DFT results

Formula  Space group  System  Functional  Remark  Result
low quartz (silicon dioxide)  -  hafnium incorporated on the silicon sublattice adjacent to magnesium incorporated on the silicon sublattice (HfSi–MgSi), charge -1, spin 1/2, about C1 symmetry, nucleus: O with 1 Si at 1.58 Å and 1 Mg at 1.88 Å, 2.41 Å from the atom with the most spin  DD-PBE0 on HSE06 geometries  HSE06, which gave the structure, may spread the hole too far  ¹⁷O isotropic hyperfine coupling constant -43.5 MHz; ¹⁷O anisotropic HFCC A_aniso (A∥ = A_iso + 2A_aniso) -20.6 MHz; electric quadrupole interaction constant eQV_zz/h of O-17 1.80 MHz; atomic spin population (Voronoi partitioning) 0.114 electrons
sapphire (aluminium oxide)  -  gallium incorporated on the aluminum sublattice adjacent to the oxygen vacancy (GaAl–VO), spin magnetic moments of 1 and 0 μB in charge states +1 and 0, respectively  r²SCAN  one charge is never the lowest (negative U)  mass-weighted displacement ΔQ between charge states +1 and 0 4.06 amu^½ Å; maximum ionic displacement between the +1 and 0 charge states 0.46 angstrom
alpha-quartz germanium oxide  P3_121  yttrium incorporated on the germanium sublattice (YGe), spin magnetic moments of 2 and 1 μB in charge states +1 and 0, respectively  HSE06  it has rearranged away from the named sites; the same atoms are lower as another defect; the spin is unsure; the carrier changes its orbital on the way; a real capture probably passes through an excited state; one vibration describes it poorly; such barriers missed their lab check, and real ones can be far lower  Marcus barrier for electron capture in charge state +1 1.60 eV; hole capture barrier from Marcus theory (initial charge state 0) 0.01 eV
wurtzite AlN  P63mc  Tc on Al's site, net spin 5 μB at charge -1 and 4 μB at charge -2  HISS  such values missed their lab check  vertical emission energy for radiative electron capture at charge state -1 0.14 eV; vertical photoionisation energy for electron release from charge state -2 1.69 eV; vertical emission energy for radiative capture of a hole by the defect in charge state -2 4.93 eV; vertical photoionization energy for hole emission from charge state -1 6.48 eV